According to DFT-r2SCAN, RbBaAlF6 [P-31c] has an in-plane (ab) electron effective mass of 0.67 m_0 and an effective electron mass in the c direction of 0.46 m_0. According to r2SCAN+U, Ti₂NaCl₆ [C2/m] has an effective mass of electrons along the crystallographic a axis of 4.7 m_0 and an effective mass of electrons along the crystallographic b axis of 5.8 m_0. According to r2SCAN+rVV10, Rb2RuBrCl5 [I4mm] has an in-plane (ab) electron effective mass of 18 m_0 and an effective electron mass in the c direction of 9.5 m_0. At the r2SCAN+rVV10 level, SnCdCa₂Br₈ [P2/m] shows an effective mass of electrons at an angle of 14° to [101̄] of 0.79 m_0, an effective mass of electrons along the crystallographic b axis of 1.4 m_0 and an effective mass of electrons at an angle of 17° to [101] of 4.4 m_0. At the r2SCAN+rVV10 level, Zn2Sn2As3P [C2] shows an electron effective mass along a direction 28° from [100] of 0.049 m_0, an effective mass of electrons along the crystallographic b axis of 0.052 m_0 and an electron m* at 28° relative to the a–b plane normal of 0.058 m_0. According to DFT-r2SCAN, DySCl [P2₁/c] has an effective mass of electrons at an angle of 8° to the crystallographic c axis of 0.68 m_0, an effective mass of electrons at an angle of 8° to the normal of the (100) plane of 1.7 m_0 and an effective mass of electrons along the crystallographic b axis of 3.7 m_0. According to r2SCAN+U+rVV10, MoOCl3 [P21/c] has an effective electron mass in the c direction of 7.6 m_0. According to DFT-r2SCAN, Ta₃HfLaO₁₁ [C2] has an effective mass of electrons at an angle of 3° to [101] of 3.2 m_0, an electron effective mass along a direction 29° from [100] of 7.5 m_0 and an effective mass of electrons along the crystallographic b axis of 24 m_0. At the r2SCAN+U level, Li4FeZrO6 [C2] shows an effective mass of electrons along the crystallographic b axis of 3.1 m_0, an electron m* at 7° relative to the a–b plane normal of 3.7 m_0 and an electron effective mass along a direction 7° from [100] of 9.6 m_0. According to r2SCAN+rVV10, In₂BiSe₄I [Pnma] has an effective mass of electrons along the crystallographic b axis of 0.22 m_0, an effective mass of electrons along the crystallographic a axis of 0.77 m_0 and an effective electron mass in the c direction of 2.1 m_0. At the DFT-r2SCAN level, HgAsO3 [P-31m] shows an in-plane (ab) electron effective mass of 0.29 m_0 and an effective electron mass in the c direction of 0.15 m_0. According to DFT-r2SCAN, TiCuNaS₃ [Pnma] has an effective mass of electrons along the crystallographic b axis of 0.57 m_0, an effective mass of electrons along the crystallographic a axis of 6.0 m_0 and an effective electron mass in the c direction of 14 m_0. According to r2SCAN+rVV10, YKRb₂Br₆ [P2₁/c] has an effective mass of electrons along the crystallographic b axis of 4.9 m_0, an electron m* at 4° relative to the a–b plane normal of 5.9 m_0 and an electron effective mass along a direction 4° from [100] of 14 m_0. According to r2SCAN+rVV10, Tm₂S₂ICl [Pmm2] has an effective mass of electrons along the crystallographic a axis of 0.39 m_0, an effective electron mass in the c direction of 0.85 m_0 and an effective mass of electrons along the crystallographic b axis of 1.6 m_0. At the r2SCAN+rVV10 level, C6H6N2O2S [P21/c] shows an effective mass of electrons along the crystallographic b axis of 8.6 m_0, an effective electron mass in the c direction of 12 m_0 and an effective mass of electrons normal to the (100) plane of 47 m_0. At the r2SCAN+rVV10 level, PtS6Br2 [P-1] shows an effective mass of electrons at an angle of 16° to [11̄0] of 0.46 m_0, an effective mass of electrons at an angle of 12° to [111̄] of 3.7 m_0 and an effective mass of electrons at an angle of 22° to [101] of 10 m_0.